DFT results

Crystal & Space group & Case & Method & Result \\
\hline
orthorhombic RbAuO2 & Cmcm & - & PBEsol & longest Rb bond length in the first coordination shell 2.986 angstrom \\
orthorhombic RbCaBr2I & Pmma & uniaxial [001] strain of -1.2% & PBE & longest Rb bond length in the first coordination shell 4.259 angstrom; average lateral strain 0.380 % \\